First-principles data

r2SCAN+rVV10 predicts that anatase TiO2 with 1 Hf for Ti in 16 formula units (stress-free, space group P-4m2) (remark: not checked against measurements) has a share of O in the valence band edge of 0.97 and a share of Ti in the conduction band edge of 0.97.
r2SCAN+rVV10 gives Ca-alloyed SrTiO3 perovskite with 3 Ca on the Sr sublattice per 8 formula units (one quasi-random cell, stress-free, space group Pm) (remark: not checked against measurements) a share of O in the valence band edge of 0.97 and a share of Ti in the conduction band edge of 0.94.
r2SCAN+rVV10 gives Sc-substituted rutile TiO2 (8-f.u. supercell, 2 Sc_Ti, 1 oxygen vacancy) (lowest-energy configuration found, (110) film under -2% biaxial strain, space group Imm2) (remark: not checked against measurements; for one orientation of the dopants) a share of O in the valence band edge of 0.99, a share of Ti in the conduction band edge of 0.87 and a share of O in the conduction band edge of 0.10.
r2SCAN+rVV10 gives rutile-type TiO2 ((101) epilayer with +3% biaxial strain, sp. gr. P1) (remark: not checked against measurements) a share of O in the valence band edge of 0.95, a share of Ti in the valence band edge of 0.05 and a share of Ti in the conduction band edge of 0.96.
r2SCAN+rVV10 predicts that Ba-alloyed SrTiO3 perovskite with 4 Ba on the Sr sublattice per 8 formula units (one quasi-random cell, (001) film at -1% biaxial strain, space group P42mc) (remark: not checked against measurements; for one orientation of the dopants) has a share of O in the valence band edge of 0.99 and a share of Ti in the conduction band edge of 0.96.
r2SCAN+rVV10 predicts that anatase TiO2 with 4 interstitial H and 1 Ti vacancy in 16 formula units (lowest arrangement found, stress-free, space group P-4) (remark: not checked against measurements) has a share of O in the valence band edge of 0.96 and a share of Ti in the conduction band edge of 0.97.
r2SCAN+rVV10 predicts that Ruddlesden-Popper Ba2TiO4 ((001) film at 0% biaxial strain, space group Fmm2) (remark: not checked against measurements) has a share of O in the valence band edge of 0.93, a share of Ba in the valence band edge of 0.06, a share of Ti in the conduction band edge of 0.94 and a share of O in the conduction band edge of 0.05.
r2SCAN+rVV10 gives CaHfO3 in its perovskite form ((001) epitaxial film at a biaxial misfit strain of -2%, P21/m phase) (remark: not checked against measurements) a share of O in the valence band edge of 0.94, a share of Hf in the valence band edge of 0.05, a share of Hf in the conduction band edge of 0.83, a share of Ca in the conduction band edge of 0.09 and a share of O in the conduction band edge of 0.08.
r2SCAN+rVV10 gives the Ruddlesden-Popper phase Sr2TiO4 ((001) epitaxial film at a biaxial misfit strain of -0.5%, I4/mmm phase) (remark: not checked against measurements) a share of O in the valence band edge of 0.97 and a share of Ti in the conduction band edge of 0.95.
r2SCAN+rVV10 predicts that rutile-phase TiO2 with 1 substitutional Ge on the Ti sublattice per 8-formula-unit supercell (relaxed to zero stress, C2/m symmetry) (remark: not checked against measurements) has a share of O in the valence band edge of 0.98, a share of Ti in the conduction band edge of 0.91 and a share of O in the conduction band edge of 0.06.
r2SCAN+rVV10 predicts that a rock-salt MgO supercell with 2 of its 16 Mg atoms replaced by Sr (one quasi-random cell, stress-free, space group Fmmm) (remark: not checked against measurements) has a share of O in the valence band edge of 0.95, a share of Mg in the conduction band edge of 0.46, a share of O in the conduction band edge of 0.45 and a share of Sr in the conduction band edge of 0.09.
r2SCAN+rVV10 predicts that perovskite SrTiO3 with 1 Ga for Ti and 1 interstitial H in 8 formula units (lowest arrangement found, stress-free, space group Pm) (remark: not checked against measurements; its symmetry isn't settled) has a share of O in the valence band edge of 0.98 and a share of Ti in the conduction band edge of 0.94.